DFT results

Crystal; Case; Method; Remark; E_HOMO − E_vac (atom side) [eV]; Lowest unoccupied level relative to vacuum on the atom side [eV]
isolated Cs atom on substrate-free 1T-HfSe₂ single layer with a cross-layer Se vacancy pair on nearest-neighbour top and bottom sites; as adsorbed, periodic sheet model with 46 atoms; r²SCAN+rVV10; the spin state depends on the k-mesh; -3.93; -3.81
isolated Cd atom on substrate-free 1T-HfS₂ single layer with a cross-layer S vacancy pair on nearest-neighbour top and bottom sites; as adsorbed, periodic sheet model with 46 atoms; HSE06+rVV10 on r²SCAN+rVV10 geometries; the spin state depends on the k-mesh; -4.79; -4.46
one Re atom on free-standing monolayer 1H-WS2 with two neighbouring S vacancies in the upper face; where it lands from above, in a periodic sheet of 79 atoms; HSE06+rVV10 on r²SCAN+rVV10 geometries; -; -5.68; -4.33
isolated Sr atom on substrate-free 1T-PtSe₂ single layer with a cross-layer Se vacancy pair on nearest-neighbour top and bottom sites; as adsorbed, periodic sheet model with 46 atoms; r²SCAN+rVV10; -; -4.78; -4.18